Simulation summary

Crystal & Symmetry & Method & Elastic constant (C45) [GPa] & Elastic constant (C46) [GPa] & Elastic constant (C56) [GPa] \\
\hline
C7H14Ag2N4S2 & P-1, no. 2 & r2SCAN+rVV10 & 3.9 & -3.1 & -2.8 \\